Simulation summary

* Nb2Ta3C5 (R3m): GGA-PBEsol theoretical band-gap energy 0.00 eV
* Na2MgZnAs2 (P-4m2): PET-MAD-S 1.6 (machine-learned potential) bulk elastic modulus 41 GPa